compound, case, theory, remark, result
a-SiO2 with a surface OH coverage of 4.1 per nm², "reaction O-H* + Si(nBu)(OH)3 → O-Si(nBu)(OH)2* + H2O (Si(nBu)(OH)3 = butyltrihydroxysilane), 1.45 nm² cell, gas at 10 Pa", transition-state theory on optB88-vdW//r2SCAN+rVV10, r2SCAN+rVV10 missed its lab check on sticking probabilities; one patch of a glass that a learned potential made; the slab has a lower form; with estimated vibrations, Arrhenius activation energy referenced to the adsorbed state at 250 °C 1.25 eV; log10 of the rate constant of the reverse reaction in s⁻¹ at 250 °C -2.4; log10 of the probability of reaction per gas-surface collision at 250 °C -5.8
W(110) (clean surface), "bis(ethylbenzene)molybdenum adsorbed on a full inhibitor layer of aniline (bound by aniline → C6H6N* + ½ H2; 2.7 per nm²), 1.48 nm² cell, gas at 10 Pa", transition-state theory on optB88-vdW//r2SCAN+rVV10, not checked against measurements; a structure isn't fully relaxed; with estimated vibrations, "log10(θ) at adsorption-desorption equilibrium for the intact molecule, 250 °C, reactions ignored -4.2"
bare Cu(111), "reaction HfCp(NMe2)3 → Hf(C5H5)(NMe2)2* + NMe2* (HfCp(NMe2)3 = (cyclopentadienyl)tris(dimethylamido)hafnium) at a full inhibitor layer of isopropanol (bound by iPrOH → C3H7O* + ½ H2; 3.4 per nm²), 1.48 nm² cell, gas at 10 Pa", transition-state theory on optB88-vdW//r2SCAN+rVV10, "not checked against measurements; the inhibitors move aside, over an unknown barrier; with estimated vibrations", decadic logarithm of the rate coefficient in s⁻¹ for reaction out of the adsorbed state at 250 °C -13.2
"H-covered Ru(0001) (1 ML, fcc sites)", "reaction MoF6 → MoF5* + F*, 1.01 nm² cell", optB88-vdW//r2SCAN+rVV10, not checked against measurements, reaction energy from the separated reactants to the adsorbed products 1.01 eV
pristine (100) surface of TiN, "reaction [C2H5S]* + Ru(EtCp)2 → EtCp* + [C2H5S]Ru(EtCp) (Ru(EtCp)2 = bis(ethylcyclopentadienyl)ruthenium) at a full inhibitor layer of ethanethiol (bound by EtSH → C2H5S* + ½ H2; 5.0 per nm²), less one molecule per cell,, 1.78 nm² cell", rev-vdW-DF2//r2SCAN+rVV10, "not checked against measurements; from a constrained structure, not a true saddle", "apparent barrier (transition state vs. separated reactants) 1.41 eV; ETS − EIS, with the adsorbed state as initial state (IS) 2.26 eV"
OH-terminated monoclinic HfO2(-111) (2.3 terminal and 2.3 bridging OH nm⁻²), "reaction [C4H9S]* + MoO2Cl2 → Cl* + [C4H9S]MoO2Cl* at a full inhibitor layer of butanethiol (bound by BuSH + OH* → C4H9S* + H2O; 3.8 per nm²), less one molecule per cell,, 1.31 nm² cell", r2SCAN+rVV10, "not checked against measurements; from a constrained structure, not a true saddle", "apparent barrier (transition state vs. separated reactants) -1.21 eV; ETS − EIS, with the adsorbed state as initial state (IS) 0.79 eV"